Computed values

Within DFT (PBE), a silicon atom occupying a phosphorus lattice site (Si$_\text{P}$) in cubic BeY$_{3}$PS$_{4}$ [P$\bar{4}$3m] (1 in every 4 substituted) is found to have a net μ$_{spin}$ per cell of 1 Bohr magnetons and a maximum spin magnetic moment on a single atom of 0.127 Bohr magnetons.
Within PBE+D3(BJ), S substituting for Cl in Na2HCl [C2/m] (under +0.5% of biaxial strain in the (10-10) plane ({211} on the underlying cubic axes), 1 in 9) is found to have a net μ$_{spin}$ per cell of 1 Bohr magnetons and a maximum spin magnetic moment on a single atom of 0.875 Bohr magnetons.
Within DFT-LDA, a phosphorus atom occupying a selenium lattice site (P$_\text{Se}$) in 1T-SnSSe (11.1% P doping, +0.75% biaxial strain in the (0001) plane) (remark: doubtful) is found to have a net μ$_{spin}$ per cell of 0.250 Bohr magnetons and a maximum spin magnetic moment on a single atom of 0.096 Bohr magnetons.
A neutral sulfur-site vacancy (V$_\text{S}$) in trigonal HfSnSSe$_{3}$ [P3m1] (supercell size: 24 atoms) was studied in PBE+D3(BJ) (remark: doubtful: the moment doesn't fit the electron count, so bands are partly filled on this k-mesh), where its net μ$_{spin}$ per cell equals 1.459 Bohr magnetons and its maximum spin magnetic moment on a single atom equals 0.205 Bohr magnetons.
Within DFT (PBEsol), a neutral antimony-on-selenium antisite (Sb$_\text{Se}$) in a sheet of Sb$_{2}$SeTe$_{2}$ (supercell size: 35 atoms) (remark: doubtful: the moment doesn't fit the electron count, so bands are partly filled on this k-mesh) is found to have a net μ$_{spin}$ per cell of 0.811 Bohr magnetons and a maximum spin magnetic moment on a single atom of 0.042 Bohr magnetons.
A potassium atom occupying a barium lattice site (K$_\text{Ba}$) in rhombohedral BaSrF$_{4}$ [R$\bar{3}$m] (1 in every 4 substituted) was studied in WC (remark: doubtful), where its net μ$_{spin}$ per cell equals 0.990 Bohr magnetons.
A neutral S-on-Sb antisite in MnSbS3 [R-3] (30-atom cell) was studied in rVV10, where its net μ$_{spin}$ per cell equals 1 Bohr magnetons and its maximum spin magnetic moment on a single atom equals 2.549 Bohr magnetons.
Within revTPSS, a neutral zinc-site vacancy (V$_\text{Zn}$) in cubic Mg$_{3}$ZnO$_{4}$ [Pm$\bar{3}$m] (supercell size: 32 atoms) (remark: doubtful) is found to have a net μ$_{spin}$ per cell of 2 Bohr magnetons.
Within DFT (PBEsol), a neutral magnesium-site vacancy (V$_\text{Mg}$) (site 1 of 3) in trigonal MgZnO$_{2}$ [P3m1] (supercell size: 36 atoms) (remark: doubtful: the moment doesn't fit the electron count, so bands are partly filled on this k-mesh) is found to have a net μ$_{spin}$ per cell of 1.502 Bohr magnetons and a maximum spin magnetic moment on a single atom of 0.344 Bohr magnetons.
Within DFT (PBEsol), a nitrogen atom occupying an oxygen lattice site (N$_\text{O}$) (site 1 of 3) in orthorhombic tantala [Cmmm] (20% N-doped) is found to have a net μ$_{spin}$ per cell of 1 Bohr magnetons and a maximum spin magnetic moment on a single atom of 0.603 Bohr magnetons.
Within DFT (PBE), a sodium atom occupying a strontium lattice site (Na$_\text{Sr}$) in orthorhombic perovskite SZO [Pnma] (25% Na-doped) is found to have a net μ$_{spin}$ per cell of 0.999 Bohr magnetons and a maximum spin magnetic moment on a single atom of 0.115 Bohr magnetons.
An oxygen atom occupying a nitrogen lattice site (O$_\text{N}$) (site 3 of 8) in monoclinic GeSi$_{5}$N$_{8}$ [Pm] (1 in every 16 substituted) was studied in DFT (PBEsol) (remark: doubtful: the moment doesn't fit the electron count, so bands are partly filled on this k-mesh), where its net μ$_{spin}$ per cell equals 0.500 Bohr magnetons and its maximum spin magnetic moment on a single atom equals 0.072 Bohr magnetons.
A nitrogen atom occupying a carbon lattice site (N$_\text{C}$) in wurtzite silicon carbide (1 in every 18 substituted) was studied in DFT (PBE) (remark: doubtful), where its net μ$_{spin}$ per cell equals 0.119 Bohr magnetons and its maximum spin magnetic moment on a single atom equals 0.003 Bohr magnetons.
Within DFT (PBEsol), a neutral nitrogen-site vacancy (V$_\text{N}$) (next to 2 Al and 2 Ga) in orthorhombic GaAl$_{3}$N$_{4}$ [C222] (-2.4% equibiaxial strain in (110) ∥ cubic {100}, supercell size: 32 atoms) (remark: doubtful) is found to have a net μ$_{spin}$ per cell of 0.186 Bohr magnetons and a maximum spin magnetic moment on a single atom of 0.024 Bohr magnetons.
A neutral arsenic-site vacancy (V$_\text{As}$) (site 1 of 6) in monoclinic GaAl$_{2}$As$_{3}$ [Cm] (supercell size: 36 atoms) was studied in DFT-LDA (remark: doubtful), where its net μ$_{spin}$ per cell equals 0.299 Bohr magnetons and its maximum spin magnetic moment on a single atom equals 0.065 Bohr magnetons.
A sulfur atom occupying an oxygen lattice site (S$_\text{O}$) in O3-type sodium chromite (1 in every 14 substituted) was studied in PBE+U (remark: not the ground state), where its net μ$_{spin}$ per cell equals 21 Bohr magnetons and its maximum spin magnetic moment on a single atom equals 3.029 Bohr magnetons.
Within DFT (PBEsol), a tin atom occupying an arsenic lattice site (Sn$_\text{As}$) (site 1 of 2) in rhombohedral Al$_{5}$P$_{3}$As$_{2}$ [R3m] (1 in every 8 substituted) (remark: doubtful: the moment doesn't fit the electron count, so bands are partly filled on this k-mesh) is found to have a net μ$_{spin}$ per cell of 0.556 Bohr magnetons and a maximum spin magnetic moment on a single atom of 0.141 Bohr magnetons.
Within DFT (PBEsol), a neutral nitrogen-site vacancy (v$_\text{N}$) (site 8 of 8) in monoclinic Al$_{3}$V$_{3}$N$_{8}$ [Pm] (supercell size: 28 atoms) is found to have a net μ$_{spin}$ per cell of 1 Bohr magnetons and a maximum spin magnetic moment on a single atom of 0.316 Bohr magnetons.
Within PBE+D3(BJ), a neutral B vacancy (site 1 of 3) in AlB3N2P2 [Cm] (32-atom cell) is found to have a net μ$_{spin}$ per cell of 1 Bohr magnetons and a maximum spin magnetic moment on a single atom of 0.132 Bohr magnetons.
A bismuth atom occupying a tellurium lattice site (Bi$_\text{Te}$) in monoclinic W$_{2}$Mo$_{2}$Se$_{7}$Te [Cm] (1 in every 4 substituted) was studied in r2SCAN meta-GGA, where its net μ$_{spin}$ per cell equals 1 Bohr magnetons and its maximum spin magnetic moment on a single atom equals 0.169 Bohr magnetons.
Within RPBE, Bi substituting for Sn (site 2 of 2) in MgZnSn2O6 [R3] (1 in 8) is found to have a net μ$_{spin}$ per cell of 0.926 Bohr magnetons and a maximum spin magnetic moment on a single atom of 0.152 Bohr magnetons.
Al substituting for Ge (site 1 of 5) in Ge5SiN8 [Pm] (1 in 10) was studied in DFT-LDA (remark: doubtful), where its net μ$_{spin}$ per cell equals 0.257 Bohr magnetons and its maximum spin magnetic moment on a single atom equals 0.160 Bohr magnetons.
Within DFT (PBEsol), Ag substituting for Ca in SrCaAsI [Pmm2] (under +1% of biaxial strain in the (001) plane (on the ordered crystal's own axes), 12.5% Ag) (remark: doubtful: the moment doesn't fit the electron count, so bands are partly filled on this k-mesh) is found to have a net μ$_{spin}$ per cell of 0.750 Bohr magnetons and a maximum spin magnetic moment on a single atom of 0.093 Bohr magnetons.
A neutral Mn vacancy (site 2 of 2) in MnSb2Se4 [P-1] (28-atom cell) was studied in HSEsol (remark: not the ground state), where its net μ$_{spin}$ per cell equals 13.04 Bohr magnetons and its maximum spin magnetic moment on a single atom equals 4.396 Bohr magnetons.
Within DFT (PBE), an antimony atom occupying a sulfur lattice site (Sb$_\text{S}$) (site 3 of 4) in 8H-zinc sulphide (1 in every 24 substituted) (remark: doubtful: the moment doesn't fit the electron count, so bands are partly filled on this k-mesh) is found to have a net μ$_{spin}$ per cell of 0.750 Bohr magnetons and a maximum spin magnetic moment on a single atom of 0.170 Bohr magnetons.
Cl substituting for O (5-fold site) in Ba2LaNbO6 [C2/m] (16.7% Cl) was studied in vdW-DF, where its net μ$_{spin}$ per cell equals 0.991 Bohr magnetons and its maximum spin magnetic moment on a single atom equals 0.665 Bohr magnetons.
Within revTPSS, a neutral tungsten-site vacancy (V$_\text{W}$) (next to 3 S and 3 Se) in rhombohedral W$_{2}$S$_{3}$Se [R3m] (supercell size: 24 atoms) (remark: doubtful: the moment doesn't fit the electron count, so bands are partly filled on this k-mesh) is found to have a net μ$_{spin}$ per cell of 1.417 Bohr magnetons and a maximum spin magnetic moment on a single atom of 0.191 Bohr magnetons.
A nitrogen atom occupying an oxygen lattice site (N$_\text{O}$) (site 3 of 6) in orthorhombic Pb$_{3}$ZrTi$_{2}$O$_{9}$ [Pmm2] (1 in every 18 substituted) was studied in DFT (PBE) (remark: doubtful), where its net μ$_{spin}$ per cell equals 0.942 Bohr magnetons and its maximum spin magnetic moment on a single atom equals 0.226 Bohr magnetons.
Within DFT (PBEsol), a zinc atom occupying a gallium lattice site (Zn$_\text{Ga}$) (site 1 of 3) in rhombohedral Ga$_{3}$AlO$_{6}$ [R3] (1 in every 12 substituted) is found to have a net μ$_{spin}$ per cell of 0.998 Bohr magnetons and a maximum spin magnetic moment on a single atom of 0.107 Bohr magnetons.
A neutral germanium-site vacancy (V$_\text{Ge}$) (site 2 of 3) in triclinic Ge$_{3}$Si$_{7}$ [P1] (supercell size: 30 atoms) was studied in DFT (PBE) (remark: doubtful), where its net μ$_{spin}$ per cell equals 0.167 Bohr magnetons and its maximum spin magnetic moment on a single atom equals 0.028 Bohr magnetons.
Within DFT-LDA, a neutral oxygen-site vacancy (V$_\text{O}$) in rhombohedral CrGaO$_{3}$ [R3c] (supercell size: 40 atoms) is found to have a net μ$_{spin}$ per cell of 24 Bohr magnetons and a maximum spin magnetic moment on a single atom of 3.145 Bohr magnetons.
Within WC, a neutral silicon-site vacancy (V$_\text{Si}$) in orthorhombic disilicon dinitride oxide [Cmc2$_{1}$] (supercell size: 30 atoms) is found to have a net μ$_{spin}$ per cell of 4 Bohr magnetons and a maximum spin magnetic moment on a single atom of 0.757 Bohr magnetons.